{"compound": "amorphous SiO2 with 4.1×10¹⁴ OH/cm²", "system": "reaction O-[C3H9Si]* + Hf(OtBu)4 → O-Hf(OtBu)3* + [C3H9Si]OtBu (Hf(OtBu)4 = tetrakis(tert-butoxo)hafnium) at a full inhibitor layer of (dimethylamino)trimethylsilane (bound by SiMe3(NMe2) + H* → SiC3H9* + C2H7N; 2.8 per nm²), less one molecule per cell,, 1.45 nm² surface unit cell", "method": "ωB97M-V//r²SCAN+rVV10", "remark": "not checked against measurements; one patch of a glass that a learned potential made; the slab has a lower form", "saddle-point energy relative to the isolated reactants [eV]": 1.64, "surface reaction barrier starting from the adsorbed state [eV]": 2.78, "energy of the adsorbed products relative to the separated reactants [eV]": 0.99, "overall energy change of reaction from isolated reactants to isolated products [eV]": -0.15}